DFT results

| Crystal | Case | Method | Theoretical minimum direct band gap [eV] | observed |
|---|---|---|---|---|
| B1 PbTe | -1.5% biaxial strain parallel to (110), zero out-of-plane strain | GW (G0W0 from PBE) | 1.090 | unstrained PbTe (rocksalt, Fm-3m): smallest direct gap = 0.32 eV (300 K, direct) |